DFT results

1. gas-phase dissociative electron attachment e⁻ + MoCl3(NMe2) → MoCl2(NMe2)⁻ + Cl: ωB97M-V//ωB97X-D3(BJ) (remark: not checked against measurements) thermochemical threshold energy at 0 K 1.98 eV
2. gaseous SbO(OH)⁻, doublet, anion of: hydroxooxoantimony: ωB97X-D3(BJ) shortest Sb-O distance (center to ligand) 1.853 Å, longest Sb-O distance (center to ligand) 2.038 Å, O-Sb-O angle 98 degrees
3. amorphous InGaZnO4 (cooled at 270 K/ps), In atom (bonded to 5 O; to 6 O without the defect; 2.41 Å from the defect) at an O vacancy holding one H (charge +1; as H on metal; the missing O was bonded to 1 In and 3 Zn; nearest metals Zn at 1.9 Å, Zn at 1.9 Å, Zn at 2.3 Å, In at 2.4 Å and Ga at 3.6 Å): LAK on r2SCAN geometries (remark: such values missed their lab check, which had only other elements; a learned potential made the glass) quadrupole coupling C_Q of ¹¹⁵In 292 MHz
4. the reaction AlH3(N(CH3)3)* → AlH3* + N(CH3)3* on Al/Ni-terminated NiAl(110) precovered with 6.4 Cl per nm², 0.94 nm² cell: rev-vdW-DF2 (remark: this method missed its lab check on clean surfaces' barriers; the layer rearranges into a higher form than its reference, and a lower one may exist; the search may have missed a lower arrangement of the layer; only an estimate, as no saddle converged) activation barrier from the adsorbed reactant 1.51 eV
5. gaseous GaCl2(NHtBu), name: (tert-butylamido)dichlorogallium: B2GP-PLYP-D3(BJ)//ωB97X-D3(BJ) vertical ionization energy 9.16 eV
6. splitting of chemisorbed CH₃CH₂CH₂CH₃ into adsorbed CH₃CH₂CH₂CH₂ and a hydrogen adatom on Si-terminated CoSi₂(111): harmonic transition-state theory on optB88-vdW//rev-vdW-DF2 (remark: the same calculation in rev-vdW-DF2 missed its lab check on barriers) log10 of the forward rate constant in s⁻¹ (200 °C) -1.6, log10 of the forward rate constant in s⁻¹ (300 °C) 0.8, log10 of the forward rate constant in s⁻¹ (400 °C) 2.4, log10 of the backward rate constant in s⁻¹ (300 °C, per site at unit coverages) 1.2, log10 of the reaction probability per collision from the gas (300 °C) -11.1
7. AlEt3 adsorbed on bare Mo(110), coverage 0.89 per nm², reacted: split into AlC4H10 (on Mo) and C2H5 (on Mo), 1 Al-C bond opened: vdW-DF2 (remark: the same calculation in r2SCAN+rVV10 missed its lab check; counts from the monomer, though the vapour can be largely dimers; other products may be lower) reactive adsorption energy from the gas (negative if exothermic) -1.23 eV
8. H-loss channel forming NCl⁻ in DEA to gaseous NHCl: ωB97M-V//ωB97X-D3(BJ) (remark: not checked against measurements) thermochemical threshold energy at 0 K 2.63 eV
9. isolated HCl molecule on unsupported graphene with a V_10 pore (two fused hexagons removed) terminated by 8 H atoms, one per edge atom: RPBE-D3(0) on r2SCAN+rVV10 geometries (remark: r2SCAN+rVV10 missed its lab check on the few such cases measured; partly strain, at r2SCAN+rVV10's lattice constant; only a gas that has settled in a well meets a barrier) energy relative to the free gas (at the transition state for passing through) -0.109 eV
10. O vacancy with 2 added H atoms near the amorphous HfO₂/amorphous InGaZn₄O₇ interface, 1.8 Å into the amorphous InGaZn4O7 from interface 1: HSE (remark: one site in one model; the passivant doesn't stay bonded at the defect) net spin moment (charge state +4) 0.00 μB
11. monoclinic (P21/c) HfO2 with Ce on 6.25% of the cation sites, with the dopants filling adjacent cation planes in turn, normal to the polar phase's b axis, stress-free, Hf30Ce2O64 cell: r2SCAN+rVV10 (remark: not checked against measurements) calculated band gap (counting any defect levels) 2.45 eV
12. Ti solute at the Rh Σ5(310)[001] STGB (fcc), 1.09 solute atoms per nm²: RPBE (remark: the same calculation in r2SCAN missed its lab check) segregation energy from its most stable site in bulk Rh (negative if bound) (most stable site) -0.16 eV
13. regular Hf-O bond near the interface of monoclinic HfO2(001) on amorphous SiO2, 0.3 Å into the monoclinic HfO2 from interface 1, total charge 0, reaction: Hf-O + H2O → Hf-OH + H-O: HSE06 + transition-state theory with a kT/h prefactor (remark: one path at one site in one model; not checked against measurements) log10 of the zero-point-corrected forward rate per second (at 125 °C) -4.1, log10 of the zero-point-corrected forward rate per second (at 400 °C) 3.1, log10 of the zero-point-corrected reverse rate per second (at 125 °C) 2.9, log10 of the zero-point-corrected reverse rate per second (at 400 °C) 7.2
14. Pca2₁ Hf₀.₅Zr₀.₅O₂ with Al on 12.5% and Ta on 12.5% of the cation sites, stress-free, one quasi-random Hf12Zr12Al4Ta4O64 cell, single domain, axis 1 the long one and 3 along the polarization as counted from fluorite: DFT-LDA (remark: not checked against measurements; uncertain, as one strain is very soft) piezoelectric constant d31 -5.1 pm/V, piezoelectric constant d32 -1.5 pm/V, piezoelectric constant d15 -3.1 pm/V, piezoelectric constant d24 15.9 pm/V
15. c-silicon, germanium–vacancy pair (Ge_Si–V_Si), charge +1, spin 1/2, about Cs symmetry, nucleus: Si with 4 Si at 2.35 to 2.36 Å, 3.84 Å from the atom with the most spin: HSE (remark: sensitive to the k-mesh; the isotropic part lacks core polarization) isotropic ²⁹Si hyperfine coupling a -27.5 MHz, axial ²⁹Si hyperfine coupling b (A∥ = a + 2b) -4.82 MHz
16. polar o-HfO₂ with 3.12% of the cations replaced by Sr and 1.56% of the O sites left vacant as compensation, (001) film at -3% biaxial strain, one quasi-random Hf31SrO63 cell, single domain, axis 1 the long one and 3 along the polarization as counted from fluorite: DFT-LDA (remark: not checked against measurements) piezoelectric constant e31 -0.51 C/m², piezoelectric constant e32 -1.69 C/m², piezoelectric constant e15 0.08 C/m², piezoelectric constant e24 0.81 C/m²
17. substitutional Sc on the Al site at the 180° domain wall lying in the (21-30) plane of wurtzite AlN, an IDB* with a kink every 2½ cells, whose step moves those kinks, at +4% biaxial strain across the polar axis, charge 0, one defect per 83 Å² of wall: r2SCAN+rVV10 shortest bond of Sc (at its best place at the wall) 2.08 Å, Bader charge of Sc (at its best place at the wall) 1.91 e, shortest bond of Sc (in its preferred domain) 2.09 Å, Bader charge of Sc (in its preferred domain) 1.91 e
18. the gas-phase dissociation HfOBr → HfBr + O: PBE0-D3(BJ)//ωB97X-D3(BJ) (remark: not checked against measurements) bond dissociation energy at 0 K 7.59 eV
19. bare (0001)-oriented cobalt surface, C atom (in C2H6Si; bonded to 3 H and Si; one of 2 alike) of reacted SiMe3Cl (split into C2H6Si (on Co), CH3 (on Co) and Cl (on Co)), coverage 1.19 per nm²: PBEsol ΔSCF on r2SCAN+rVV10 geometries (remark: its lab check passed, but had no case like this; other products may be lower) core-level C 1s binding energy (from the Fermi level, calibrated to one measured line) 283.78 eV
20. L12 Al3Sc(111) / 11 atomic planes of N-terminated rock-salt TiN(111) / L12 Al3Sc(111) junction, listed from the bottom up, matched at 1:4:1 surface cells, strained by up to 2.3%, close-packed rows parallel, the two leads aligned: r²SCAN (remark: an idealized interface) interlayer spacing (between the TiN and the upper Al3Sc) 1.14 Å, shortest N-Al distance (between the TiN and the upper Al3Sc) 1.99 Å, shortest N-Sc distance (between the TiN and the upper Al3Sc) 2.16 Å, shortest Ti-Al distance (between the TiN and the upper Al3Sc) 2.95 Å, shortest Ti-Sc distance (between the TiN and the upper Al3Sc) 3.10 Å
21. amorphous Ta2O5 with 4.7 OH per nm², HfCl4 adsorbed on a full inhibitor layer of aniline (bound by aniline + OH* → C6H6N* + H2O; 3.9 per nm²), less one molecule per cell,, 1.27 nm² cell, gas at 10 Pa: transition-state theory on HSE06-D3(BJ)//r2SCAN+rVV10 (remark: not checked against measurements; one patch of a glass that a learned potential made; the slab has a lower form; with estimated vibrations) log10 of the equilibrium fractional coverage by the intact molecule, ignoring reactions (250 °C) -1.6
22. elementary step CH₃C(C)CCH₂* + * → CH₃CC* + CH₂C* on Ru(0001): RPBE//rev-vdW-DF2 activation barrier from the adsorbed reactant 0.90 eV
23. α-Al2O3 (R-3c), Br on O's site, net spin 1 μB at charge 0 and 0 μB at charge -1: r2SCAN + one-dimensional multiphonon theory with HSE06 coupling (remark: one charge is never the lowest (negative U); near or past the s-wave limit, so it only shows fast capture; such values missed their lab check badly, and real capture can be far faster) direct multiphonon capture cross-section at 300 K (electron capture at charge 0) 1.2e-15 cm²
24. dissociation of adsorbed CHC(O)CH₂O into adsorbed CH₂C(CH)O and O on Cu(111): r2SCAN+rVV10//rev-vdW-DF2 (remark: not checked against measurements) reaction energy (each species adsorbed separately) 0.40 eV